First-principles data

Formula	Symmetry	Theory	5s-projected local density of states at the Fermi level per eV per tin atom	5p-projected local density of states at the Fermi level per eV per tin atom	4p-projected local density of states at the Fermi level per eV per selenium atom
tin sesquiselenide (Sn2Se3)	P-3m1	r²SCAN+rVV10	0.24	0.078	0.30